DFT results

## In3NPAs (P3m1, #156), (11-20) facet, 8.0 Å thick
DFT-PBE results
remark: doubtful: it includes the strain energy of another functional's geometry
surface energy: 0.32 J/m²

## L12 Pt3Mn, (111) facet, 6.7 Å thick
DFT-r2SCAN results
remark: doubtful: it includes the strain energy of another functional's geometry
surface energy: 1.78 J/m²

## Al6AgNi3 (P-3m1, #164)
DFT-PBE results
average volume per atom: 14.9 Å³/atom

## MoGeSi (I4mm, #107), (110) facet, 4.6 Å thick
WC results
remark: doubtful: it includes the strain energy of another functional's geometry
surface energy: 2.05 J/m²

## AgCaP (P-62m, #189), (10-10) facet, 12.2 Å thick
SevenNet-0 (machine-learned potential) results
surface energy: 0.78 J/m²

## Al2GaIn2As5 (R3m, #160)
MACE-MPA-0 (machine-learned potential) results
remark: without LO-TO splitting
highest phonon wavenumber at q = 0 (without LO–TO splitting): 344 cm^-1

## 2H-SiC (P63mc), B substituting for C, under +1.5% of biaxial strain in the (0001) plane, 1 in 18
SevenNet-l3i5 (machine-learned potential) results
ΔE_sub: 1.58 eV

## copper gallium ditelluride (R-3m, #166), (11-20) facet, 8.1 Å thick
DFT-PBE results
surface energy: 0.30 J/m²

## AlGa4As4Sb (Cm, #8), (010) facet, 8.1 Å thick
r²SCAN+rVV10 results
calculated lowest direct bandgap: 1.158 eV

## Sn4C3Ge (R3m), neutral C interstitial, 32-atom cell, from the pure elements
PW91 results
remark: doubtful: it includes the strain energy of another functional's geometry
formation enthalpy: 2.02 eV

## Al4Cu2NiRu (Cmmm, #65)
PET-OMat-S (machine-learned potential) results
E_f: -0.46 eV per atom

## Sn6Ge3Si5 (P1, #1), aluminum dopant on a tin site (Al_{Sn}) (site 5 of 6), substitution level 1/12
MACE-MPA-0 (machine-learned potential) results
ΔE_sub: 0.22 eV